Computed values

| Crystal | Symmetry | Case | Method | Remark | Electron-phonon coupling constant λ | Electrons' mean free path at 300 K [nm] |
|---|---|---|---|---|---|---|
| TaWV2P4 | #42 | - | DFT-r2SCAN | - | 0.242 | 8.278 |
| LiAl3 | #65 | - | DFT-r2SCAN | - | 0.522 | 13.31 |
| NbVAl | #74 | - | DFT-r2SCAN | - | 0.689 | 2.489 |
| Ag2PtCuAl2 | #5 | cell parameters taken from Ir2PtCuAl2 | DFT-PBEsol | - | 0.254 | 15.79 |
| Nb3Mo5 | #65 | - | DFT-r2SCAN | - | 0.270 | 16.78 |
| Li2PtAl | #216 | - | DFT-r2SCAN | - | 0.371 | 12.98 |
| ordered Hf0.75Zr0.25 | #25 | - | DFT-r2SCAN | - | 0.408 | 4.988 |
| TiMoNiAl | #216 | - | DFT-r2SCAN | doubtful | 0.999 | 1.365 |
| PtSbTe | #31 | - | DFT-r2SCAN | - | 0.509 | 5.935 |
| MoIrGe | F-43m | - | DFT-r2SCAN | - | 0.598 | 3.361 |
| MgTiPtZn | #216 | - | DFT-r2SCAN | - | 0.475 | 8.743 |
| Mo2VN3 | #38 | - | DFT-r2SCAN | - | 0.728 | 3.990 |
| CoNiGe2 | Pmc21 | - | DFT-r2SCAN | - | 0.260 | 7.096 |
| Nb2W2CN3 | Pm | - | DFT-r2SCAN | - | 0.271 | 10.84 |
| C54-titanium disilicide | - | +1.6% biaxial (100) strain at constant perpendicular cell length | DFT-r2SCAN | - | 0.328 | 10.46 |
| NbZr3C2N2 | #65 | - | DFT-r2SCAN | - | 0.689 | 4.808 |
| HfTaWMo | #6 | - | DFT-r2SCAN | - | 0.718 | 4.376 |
| TaWNb2C4 | #25 | cell parameters taken from TaWMo2C4 | DFT-PBEsol | - | 0.759 | 2.990 |
| TiNbGe | #46 | - | DFT-r2SCAN | - | 0.361 | 4.541 |
| SrAg5 | #216 | - | DFT-PBEsol | - | 0.293 | 11.49 |
| Ru3NiAl4 | #47 | - | DFT-PBEsol | - | 0.263 | 11.58 |
| IrGaAl2 | #63 | cell parameters taken from CoGaAl2 | DFT-r2SCAN | - | 0.388 | 9.458 |
| TaMo | #67 | - | DFT-r2SCAN | - | 0.392 | 10.20 |
| VMoP2 | #25 | (1,1) superlattice | DFT-PBEsol | - | 0.250 | 7.896 |